Th7Ge2Si11 [Pm] by r²SCAN -> shear modulus 46 GPa, Young's modulus 122 GPa
KBa2YC4N8 [P422] by r²SCAN -> shear modulus 33 GPa, Young's modulus 85 GPa
SrIrO4 [C2/c] by r²SCAN -> shear modulus 30 GPa, Young's modulus 78 GPa
CuVMo3S8 [P21/c] by r²SCAN -> shear modulus 42 GPa, Young's modulus 104 GPa